Computed values

HSE06 predicts that a Ga vacancy near the interface of pseudomorphic In0.5Ga0.5As on InP(001) (8.1 Å into the In0.5Ga0.5As from interface 1, at a site bonded to 4 As) (remark: one site in one model; a metastable level; the defect moves or rebonds away from this site; this method missed its lab check) has a (+3/+2) charge transition level above the VBM of In₀.₅Ga₀.₅As of 0.15 eV, an E_C − E_t (+3/+2, In₀.₅Ga₀.₅As) of 0.36 eV, a (+3/+2) charge transition level above the VBM of InP of 0.62 eV and an E_C − E_t (+3/+2, InP) of 0.70 eV.
r²SCAN+rVV10 gives one Ar atom in SiOₓ (amorphous, x = 1.5, cell formula Si₄₄O₆₆) (at rest in the lowest-energy site of one cell, centered 3.26 Å from the nearest atom of the pristine glass, shortest contact Ar–O 3.27 Å) (remark: the glass is a bond-switching model) a QTAIM charge of Ar of 0.00 e, a max. glass-atom displacement of 0.03 Å and a glass strain energy of 0.00 eV.
RPBE//rev-vdW-DF2 gives NH2NH adsorbed on Mo(321) precovered with 1.2 PhEt per nm² (1.67 nm² cell, PhEt: ethylbenzene) (remark: the same calculation in rev-vdW-DF2 missed its lab check on clean surfaces; the clean surface's cell may differ in width) a shift in adsorption energy vs. the clean surface (positive if weaker) of 0.20 eV.
RPBE//rev-vdW-DF2 predicts that Ru(CO)₅ adsorbed on O-precovered Ru(0001) with 5.0 O atoms per nm² (surface cell area 1.59 nm²) (remark: the same calculation in rev-vdW-DF2 missed its lab check on clean surfaces; a ligand is bound by another atom than usual; an adsorbed state may be short-lived) has an adsorption energy E_ads (negative = bound) of -1.12 eV.
ωB97X-D3(BJ) predicts that the gas-phase reaction Ir(hfac)(CO) + CH₄ → IrH(hfac)(CH₃)(CO) (hfac: hexafluoroacetylacetonate) has a d(C–H) of the broken bond in the product of 2.55 Å, a MBO of the broken C–H bond in the product of 0.03, a length of the new iridium–carbon bond in the reaction product of 2.05 Å, a Mayer bond order of the new Ir-C bond in the product of 1.01, a length of the new iridium–hydrogen bond in the reaction product of 1.53 Å and a Mayer bond order of the new Ir-H bond in the product of 0.97.
r2SCAN predicts that an O vacancy with added 2 H near the interface of monoclinic HfO2(001) on amorphous SiO2 (5.9 Å into the monoclinic HfO2 from interface 1) (remark: one site in one model; one charge is only metastable; its depth differs with its charge; the same calculation in HSE06 missed its lab check) has a (-2/-3) charge transition level above the VBM of monoclinic HfO₂ of 4.79 eV.
B2GP-PLYP-D3(BJ)//ωB97X-D3(BJ) predicts that the gas-phase dissociative electron attachment e⁻ + Co(vtms)(CO)(NO) → Co(vtms)(CO) + NO⁻ (vtms: vinyltrimethylsilane) (remark: not checked against measurements; spin-contaminated; an electronic state is unsure) has a 0 K thermochemical threshold energy of 1.96 eV.
ωB97X-D3(BJ) gives the product complex of the gas-phase abstraction Ru(CH2CHCHCH2)(PhEt) + O → Ru(cyclo[C(CHCH3)CHCHCHCHCH])(CH2CHCHCH2) + OH (triplet; PhEt: ethylbenzene) a molar entropy at 298 K and 1 bar referenced to the isolated reactants of -105.6 J/(mol K), a d(Ru–O) of the additional bond between the reactants of 1.93 Å, a Mayer bond order of the extra ruthenium–oxygen bond connecting the two reactant fragments of 0.85, a total Hirshfeld charge of the reactant 1 fragment of 0.42 e and an excess of spin-up over spin-down electrons on the first reactant's atoms of 1.79.
r²SCAN with a full core hole gives an O atom (of a hydroxyl; neighbours Zn at 1.98 Å (which has 4 O), Zn at 2.05 Å (4 O), Zn at 2.08 Å (4 O); H at 0.997 Å; 1.0 Å from the defect) at interstitial H (charge +1; as a hydroxyl; nearest metals Zn at 2.4 Å, Zn at 2.4 Å, Zn at 2.5 Å, Ga at 2.6 Å and Zn at 2.6 Å) in amorphous phase of In-Ga-Zn-O with 1:3:6 cation stoichiometry (1 eV broadening, energies calibrated against the measured ZnO peak) (remark: not checked against measurements; a learned potential made the glass) an O K-edge absorption cross section at the 1st of 3 peaks of 1.02 Mb, a peak absorption cross section at the oxygen K edge (2nd peak out of 3) of 1.47 Mb and an O K-edge absorption cross section at the 3rd of 3 peaks of 0.46 Mb.
rev-vdW-DF2 predicts that the reaction HCOOH* → HCO* + OH* on Rh(111) precovered with 1.3 acac per nm² (1.57 nm² cell, acac: acetylacetonate) (remark: this method missed its lab check on clean surfaces' barriers; the barrier may be too high, as the path starts above the reactants' lowest state) has a barrier height from the adsorbed reactant to the transition state of 0.59 eV and a reverse reaction barrier with respect to separately adsorbed products of 0.71 eV.
r²SCAN+rVV10//rev-vdW-DF2 gives the surface step Al(CH₃CH(CH₂)CH₃)3* + CuCl* → Al(CH₃CH(CH₂)CH₃)3Cl* + Cu* at θ-CuAl₂ (101), Al/Cu termination (remark: the same calculation in rev-vdW-DF2 missed its lab check; only an estimate, as no saddle converged) an activation barrier from reactants adsorbed at infinite separation of 0.49 eV.
r2SCAN gives a Zn atom (with a share of the trapped electrons; neighbours O at 1.94 and 1.99 Å; nearest metal Zn at 2.38 Å; 1.77 Å from the defect) at an O vacancy (charge 0; the missing O was bonded to 4 Zn; nearest metals Zn at 1.8 Å, Zn at 1.8 Å, Zn at 1.9 Å, Zn at 3.0 Å and Ga at 3.3 Å) in a-GaZnO (Ga:Zn = 1:1) (remark: such values missed their lab check; a learned potential made the glass) a QCC C_Q for Zn-67 of 42.3 MHz and a quadrupole asymmetry parameter η of 0.57.
r2SCAN predicts that the point defect Sb_Si in Ti₃SiC₂ in P6₃/mmc has a net Bader charge of antimony of -0.95 e, a local magnetic moment on Sb of 0 Bohr magnetons, a relaxation volume ΔV_rel of 7.3 Å^3, a shortest antimony-titanium distance of 2.75 Å and a shortest antimony-silicon distance of 3.18 Å.
HSE06 predicts that a Ge_Al-Hf_Al pair in α-Al₂O₃ (charge -1, spin 1/2, about C3 symmetry, nucleus: O with 4 Al at 1.86 to 1.98 Å, 3.02 Å from the atom with the most spin, mean of 3 alike) has a ¹⁷O isotropic hyperfine coupling constant of -21.2 MHz, a ¹⁷O anisotropic HFCC A_aniso (A∥ = A_iso + 2A_aniso) of -2.59 MHz, a ¹⁷O quadrupolar coupling constant C_Q of 2.27 MHz, a η of 0.41, a spin-up minus spin-down electron count in the atom's Voronoi cell of 0.031 electrons and a net s-electron spin within the atom's projector augmented-wave sphere of 0.002 electrons.
r²SCAN ΔSCF on r²SCAN+rVV10 geometries gives a surface C atom (bonded to 3 H, and to C of the adsorbate; 0.4 Å above the adsorbate-free surface's top heavy atom) beside reacted AlMe2Cl (split into CH3AlCl (on O) and C2H6 (with CH3 from the slab, with no bond to the surface)) on OCH₃-terminated α-cristobalite SiO₂(101) (4.9 OCH₃/nm²) (at a coverage of 0.61/nm²) (remark: its lab check passed, but had no case like this; other products may be lower) a C 1s core-level binding energy (CLBE, from the surface's pre-adsorption vacuum level, aligned to one measured peak) of 288.72 eV.
r2SCAN predicts that the recoil ejection of HfF from the surface of amorphous HfO2 with 6.7 OH per nm², then modified (OH replaced by F: 5.0 per nm²) (kick along the outward normal to the group HfF as a whole, which has 3 Hf-O and 2 Hf-F bonds to the surface and whose Hf lies 1.91 Å below the highest atom, 1.19 nm² cell at 0 K) (remark: a learned potential made the glass) has an average net atomic charge (Bader) per O atom bonded to it before the recoil is applied of -1.27 e.
PBEsol on r²SCAN geometries predicts that an added In atom in a-Cu₅₀Ta₅₀ (atom relaxed after insertion at the largest voids, unweighted mean over sites) (remark: the same calculation in r2SCAN missed its lab check; a learned potential made the glass; single hops understate the barrier to diffusion) has a lowest single-hop migration barrier of 1.09 eV.
r2SCAN predicts that polar orthorhombic (Pca21) HfO2 with Al on 12.5% of the cation sites and compensating vacancies on 3.12% of the O sites ((001) film at -2% biaxial strain, one quasi-random Hf28Al4O62 cell, uniform polarization reversal with oxygen crossing the cation planes, through Pbcm) (remark: not checked against measurements; a more distorted form of the stress-free polar phase is lower) has a ferroelectric switching energy barrier of 178.1 meV per formula unit, a reaction energy of polarization switching, E_final − E_initial, without dopant rearrangement of 14.2 meV per formula unit and a ½ΔP on switching, c-axis component of 84.1 μC/cm².
r2SCAN predicts that the junction of (110)-oriented bcc vanadium with (0001)-oriented hcp ruthenium (stacking listed from the bottom, up to 2.5% strain, close-packed rows aligned) (remark: an idealized interface) has a lower vanadium net Bader charge per unit area of 6.1 e/nm² and a Bader charge per area on the upper Ru (positive = electron loss) of -6.1 e/nm².
r2SCAN predicts that an In atom (with a share of the trapped electrons; neighbours O at 2.20, 2.29, 2.30, 2.37 and 2.38 Å; nearest metal Ga at 2.80 Å; 2.0 Å from the defect) at an O vacancy with one H 3.3 Å away (charge -1; as H on metal; the missing O was bonded to 2 Ga and 1 Zn; the metals nearest to the vacant site are Ga at 1.6 Å, In at 2.0 Å, Ga at 2.2 Å, Zn at 3.3 Å and In at 3.7 Å) in amorphous In-Ga-Zn oxide (In:Ga:Zn = 10:1:1) (remark: such values missed their lab check, which had only other elements; a learned potential made the glass; it may ionize in a larger cell; metals trap two of the electrons, and in HSE06 such forms are almost never as stable as charge +1; includes a lasting rearrangement of the glass) has a ¹¹⁵In quadrupolar coupling constant C_Q of -142 MHz and a quadrupole asymmetry parameter η of 0.69.
r²SCAN+rVV10//rev-vdW-DF2 gives Al(CH₃)₂ adsorbed on the Al-terminated (110) face of Al₃Ta after preadsorption of 3.6 N(CH₃)₂ species per nm² (surface cell area 1.4 nm²) (remark: the same calculation in rev-vdW-DF2 missed its lab check on clean surfaces; the layer rearranges into a higher form than its reference, and a lower one may exist) an energy of formation from Al(s), CH₄(g) and H₂(g) of 0.77 eV and a shift in adsorption energy vs. the clean surface (positive if weaker) of 0.04 eV.
r2SCAN gives H interstitial in an amorphous In-Ti mixed oxide (In:Ti = 5:1 by moles of metal) (mean across sites, E_F at CBM, reservoir ½H₂) (remark: a learned potential made the glass; not checked against measurements; single trapped electrons weren't searched, and may be lower in hybrids) an E_form, charge state +1 of -0.82 eV and an E_form at charge -1 (only hydride sites included at charge -1) of 1.24 eV.
HSE06 on r²SCAN+rVV10 geometries gives layered hexagonal AlN held planar, containing substitutional oxygen on 6.25% of anion sites compensated by vacancies on 2.08% of cation sites (clamped to the wurtzite phase's (0001) plane at -1% biaxial strain, Al47N45O3 cell) (remark: not checked against measurements) a total energy difference with respect to the wurtzite-phase film of 479.5 meV per formula unit.
HSE06-D3(BJ)//r²SCAN+rVV10 predicts that the etch step (*Si)SiI3 + HI(g) → *SiH + SiI4(g) (HI breaking the last Si-Si back bond) on H-terminated Si(111) (one H per surface Si atom) (1.15 nm² surface cell) (remark: its k-points omit Γ, so the gap may be too wide) has a calculated band gap of the thin slab before the reaction step, including surface states of 1.85 eV, a position of the slab's highest filled level prior to reaction, with the vacuum level set to zero of -5.55 eV, an E_LUMO − E_vac of the slab before reaction of -3.69 eV, a calculated gap between the highest occupied and lowest unoccupied levels of the thin slab, surface states included, after the step and loss of any gaseous product of 1.85 eV, a position of the slab's highest occupied electronic level after the step and loss of any gaseous product (vacuum level set to zero) of -5.30 eV and an E_LUMO of the reacted slab (E_vac = 0, any gas product removed) of -3.45 eV.